First-principles data

Si(100)-(2×1) surface with every surface dimer terminated by one Br per atom, removal of one surface atom as SiBr(g), 1.18 nm² surface cell by RPBE//r2SCAN+rVV10 (remark: not checked against measurements; an upper bound) -> removal energy (at the easiest site found, with any ligands taken from the surface) 4.83 eV
fluorinated anatase TiO₂(001) with 4.7 terminal F per nm², after adsorption of 1.6 HF per nm², removal of one surface atom as H2O(g), 1.28 nm² surface cell by HSE06//r2SCAN+rVV10 (remark: not checked against measurements; a rebuilt layer, which a real surface needn't reach; an upper bound) -> removal energy (at the easiest site found, with any ligands taken from the surface) 1.09 eV
AlN(101̄0) with OH singly capping each uppermost Al and H singly capping each uppermost N, at an adsorbed HCl loading of 8.6 per nm², removal of one surface atom as AlCl3(g), 0.93 nm² surface cell by HSE06//r2SCAN+rVV10 (remark: not checked against measurements; a rebuilt layer, which a real surface needn't reach; an upper bound; the starting surface has a lower form) -> removal energy (at the easiest site found, with any ligands taken from the surface) 2.30 eV
rearranged model of OH-containing a-SiO₂ with HCl adsorbed at an areal density of 5.5 nm⁻², removal of one surface atom as SiCl4(g), 1.45 nm² surface cell by HSE06//r2SCAN+rVV10 (remark: not checked against measurements; a rebuilt layer, which a real surface needn't reach; an upper bound; one patch of a glass that a learned potential made) -> removal energy (at the easiest site found, with any ligands taken from the surface) 1.03 eV
restructured clean β-Si₃N₄(0001) after a surface hydrogen uptake of 4.0 atoms nm⁻², removal of one surface atom as NH3(g), 1.50 nm² surface cell by HSE06//r2SCAN+rVV10 (remark: not checked against measurements; an upper bound) -> removal energy (at the easiest site found, with any ligands taken from the surface) 6.70 eV
Ru(101̄0) slab, initially bare, with Cl surface coverage of 2.2 atoms per square nanometre, removal of one surface atom as Ru(g), 0.92 nm² surface cell by RPBE//r2SCAN+rVV10 (remark: not checked against measurements; an upper bound; its electronic state is in doubt; r2SCAN+rVV10's magnetism here may be an artefact) -> removal energy (at the easiest site found, with any ligands taken from the surface) 7.07 eV
Rh(111) slab, initially bare, with F surface coverage of 8.0 atoms per square nanometre, removal of one surface atom as RhF(g), 0.75 nm² surface cell by RPBE//r2SCAN+rVV10 (remark: not checked against measurements; an upper bound; r2SCAN+rVV10's magnetism here may be an artefact) -> removal energy (at the easiest site found, with any ligands taken from the surface) 4.29 eV
4H-SiC(0001̄) surface with every top C atom bearing one H, once 6.1 HF/nm² have been adsorbed, removal of one surface atom as SiF4(g), 0.98 nm² surface cell by HSE06//r2SCAN+rVV10 (remark: not checked against measurements; a rebuilt layer, which a real surface needn't reach; an upper bound; on the hexagonally stacked one of this polytype's two terraces) -> removal energy (at the easiest site found, with any ligands taken from the surface) 2.64 eV
Si₀.₅Ge₀.₅(100) p(2×2) buckled-dimer surface with 6.5 O atoms nm⁻² adsorbed on the initially clean surface, removal of one surface atom as SiO(g), 1.23 nm² surface cell by rev-vdW-DF2//r2SCAN+rVV10 (remark: not checked against measurements; a rebuilt layer, which a real surface needn't reach; an upper bound; one random arrangement of the alloy) -> removal energy (at the easiest site found, with any ligands taken from the surface) 2.91 eV
InP(110) slab, initially bare, with I surface coverage of 12.2 atoms per square nanometre, removal of one surface atom as InI3(g), 1.47 nm² surface cell by rev-vdW-DF2//r2SCAN+rVV10 (remark: not checked against measurements; a lower structure may exist; a rebuilt layer, which a real surface needn't reach; an upper bound) -> removal energy (at the easiest site found, with any ligands taken from the surface) 1.46 eV
Ge(111), with one H on each top Ge atom, after replacing 4.8 H per nm² by Br, removal of one surface atom as GeBr2(g), 1.25 nm² cell by r2SCAN+rVV10 (remark: not checked against measurements; an upper bound) -> removal energy (at the easiest site found, with any ligands taken from the surface) 4.23 eV
In₀.₅Ga₀.₅As(110) slab, initially bare, with Cl surface coverage of 2.7 atoms per square nanometre, removal of one surface atom as AsCl3(g), 1.46 nm² surface cell by rev-vdW-DF2//r2SCAN+rVV10 (remark: not checked against measurements; a rebuilt layer, which a real surface needn't reach; an upper bound; the alloy is an ordered stand-in) -> removal energy (at the easiest site found, with any ligands taken from the surface) 3.50 eV